Simulation summary

| formula | space group | theory | result |
|---|---|---|---|
| As4Te3S3 | P21 | an optimally tuned hybrid (PBE-based, with a spin-orbit correction) | offset of the lowest direct gap above the band gap, calculated with the optimally tuned hybrid 0.11 eV |
| Mg4ScPS4 | Cmmm | an optimally tuned hybrid (PBE-based) | offset of the lowest direct gap above the band gap, calculated with the optimally tuned hybrid 0.00 eV; SR exact-exchange weight from optimal tuning 21.6 %; spread of the Wannier function used for tuning 3.00 Å² |
| K2Zn2O3 | P21/c | an optimally tuned hybrid (PBE-based, with a spin-orbit correction) | offset of the lowest direct gap above the band gap, calculated with the optimally tuned hybrid 0.00 eV |
| Rb3TeF | Pm-3m | an optimally tuned hybrid (PBE-based, with a spin-orbit correction) | offset of the lowest direct gap above the band gap, calculated with the optimally tuned hybrid 0.00 eV |
| Ba3In2O5Cl2 | I213 | an optimally tuned hybrid (PBE-based, with a spin-orbit correction) | offset of the lowest direct gap above the band gap, calculated with the optimally tuned hybrid 0.00 eV |
| β-magnesium arsenide | - | an optimally tuned hybrid (PBE-based, with a spin-orbit correction) | offset of the lowest direct gap above the band gap, calculated with the optimally tuned hybrid 0.17 eV |
| CsPbF3 | R3c | an optimally tuned hybrid (PBE-based, with a spin-orbit correction) | offset of the lowest direct gap above the band gap, calculated with the optimally tuned hybrid 0.04 eV |
| magnesium metaborate | C2/c | an optimally tuned hybrid (PBE-based) | offset of the lowest direct gap above the band gap, calculated with the optimally tuned hybrid 0.24 eV; SR exact-exchange weight from optimal tuning 35.9 %; spread of the Wannier function used for tuning 0.77 Å² |
| Ra2LuSbO6 | Fm-3m | an optimally tuned hybrid (PBE-based, with a spin-orbit correction) | offset of the lowest direct gap above the band gap, calculated with the optimally tuned hybrid 0.00 eV |
| CuAlSn2P4 | I-42m | an optimally tuned hybrid (PBE-based, with a spin-orbit correction) | offset of the lowest direct gap above the band gap, calculated with the optimally tuned hybrid 0.14 eV |
| BaPbCl4 | I41/amd | an optimally tuned hybrid (PBE-based, with a spin-orbit correction) | offset of the lowest direct gap above the band gap, calculated with the optimally tuned hybrid 0.23 eV |
| MgZrN2 | I41/amd | an optimally tuned hybrid (PBE-based, with a spin-orbit correction) | offset of the lowest direct gap above the band gap, calculated with the optimally tuned hybrid 0.00 eV |
| Rb2Se3 | Cmc21 | an optimally tuned hybrid (PBE-based, with a spin-orbit correction) | offset of the lowest direct gap above the band gap, calculated with the optimally tuned hybrid 0.08 eV |
| rock-salt silver(I) chloride | - | an optimally tuned hybrid (PBE-based, with a spin-orbit correction) | offset of the lowest direct gap above the band gap, calculated with the optimally tuned hybrid 2.21 eV |
| SrCd2P2 | P-3m1 | an optimally tuned hybrid (PBE-based, with a spin-orbit correction) | offset of the lowest direct gap above the band gap, calculated with the optimally tuned hybrid 0.00 eV |
| Li4(CN2)F2 | C2/m | an optimally tuned hybrid (PBE-based) | offset of the lowest direct gap above the band gap, calculated with the optimally tuned hybrid 0.20 eV; SR exact-exchange weight from optimal tuning 39.7 %; spread of the Wannier function used for tuning 2.65 Å² |